We ran DFT (PBEsol) on Ti3MoRu3Co (space group P4mm, tetragonal) (+1% isotropic strain within the (100) plane) and found that its mean density of states in a window of roughly ±0.2 eV centred on E_F is 0.607 states/eV per atom, its DOS spin polarization near E_F is -7.11 %, its maximum local spin moment is 1.257 Bohr magnetons, its energy difference ΔE with respect to the unstrained lattice is 3.524 meV atom⁻¹ and its mean biaxial stress (tension positive) is 4.068 GPa.
When Ti2V2C3N (space group R-3m, rhombohedral) is calculated with HISS, the mean density of states in a window of roughly ±0.2 eV centred on E_F is 0.295 states/eV per atom.
When Hf2NbSe2Te4 (space group P3m1, trigonal) (ε_biax = +4.5% in the (0001) plane, all other strains zero) is calculated with r2SCAN+D3(BJ), the mean density of states in a window of roughly ±0.2 eV centred on E_F is 0.386 states/eV per atom, the energy difference ΔE with respect to the unstrained lattice is 35.95 meV atom⁻¹ and the mean biaxial stress (tension positive) is 4.480 GPa.
We ran hybrid DFT (HSE06) on PdAu6In2 (space group C2/m, monoclinic) and found that its mean density of states in a window of roughly ±0.2 eV centred on E_F is 0.230 states/eV per atom.
We ran MS2 on kotulskite (PdTe) (space group P63/mmc) and found that its mean density of states in a window of roughly ±0.2 eV centred on E_F is 0.499 states/eV per atom and its average band velocity magnitude at E_F is 5.921 10⁵ m/s.
When Hf2FeN (space group P63/mmc, hexagonal) is calculated with DFT (LDA), the mean density of states in a window of roughly ±0.2 eV centred on E_F is 0.491 states/eV per atom, the DOS spin polarization near E_F is -4.27 %, the maximum local spin moment is 0.636 Bohr magnetons, the magnetocrystalline anisotropy energy E_MCA (positive favors an easy axis) is 0.033 meV atom⁻¹, the magnetocrystalline anisotropy constant K (K > 0 for an easy axis) is 0.394 MJ/m³ and the orbital contribution to the magnetic moment of the most magnetic element is 0.005 Bohr magnetons.
When LuTe (space group P-6m2, hexagonal) (keeping the HfTe lattice) is calculated with HISS, the mean density of states in a window of roughly ±0.2 eV centred on E_F is 0.735 states/eV per atom and the average band velocity magnitude at E_F is 4.918 10⁵ m/s.
When ordered Ta0.2Nb0.8 (space group I4/m, tetragonal) is calculated with hybrid DFT (HSE06), the mean density of states in a window of roughly ±0.2 eV centred on E_F is 1.188 states/eV per atom.